DFT results

crystal	system	theory	remark	core-level Zn 2p binding-energy shift (relative to its element's mean in the defect-free film) [eV]
amorphous InGaZnO4 (cooled at 270 K/ps)	Zn atom (neighbours O at 1.89, 1.90, 1.95 and 2.27 Å; nearest metal Zn at 2.97 Å; 2.9 Å from the defect) at interstitial H (charge +1; as a hydroxyl; nearest metals Ga at 2.4 Å, Zn at 2.5 Å, Zn at 2.6 Å, In at 2.9 Å and Zn at 2.9 Å)	HSE06 ΔSCF on r2SCAN geometries	not checked against measurements; a learned potential made the glass; includes a lasting rearrangement of the glass; without the cell's charged background, about 0.2 eV higher per unit of positive charge	0.20